DFT results

Crystal & Case & Method & Remark & ¹⁷O quadrupolar coupling constant C_Q [MHz] & ηQ \\
\hline
amorphous InGaZnO_x (In/Ga/Zn molar ratio 1/1/4) & O atom (bonded to 4 Zn; 3.59 Å from the defect) at an O vacancy holding one H (charge -1; as H on metal; the missing O was bonded to 2 Ga and 1 Zn; nearest metals Ga at 1.8 Å, Zn at 1.9 Å, Ga at 2.7 Å, Ga at 3.1 Å and Ga at 3.4 Å) & r²SCAN & such values missed their lab check; a learned potential made the glass; it may ionize in a larger cell; metals trap two of the electrons, and in HSE06 such forms are almost never as stable as charge +1; the sign means little, as η is near 1 & 2.60 & 0.98 \\